First-principles data

At the r2SCAN+rVV10 level, ZnIn2SnO6 in Ibca shows a ρ of 6.90 g cm⁻³, an energy relative to competing phases of 27 meV/atom and an atomization energy per atom of 4.60 eV/atom.